Computed values

magnesium mercury zinc oxide (MgHg2ZnO4) in Pmmm, under 8 GPa pressure
functional: DFT (r2SCAN)
longest distance from Mg to its first shell of neighbours: 2.274 Å
change in volume: -4.655 %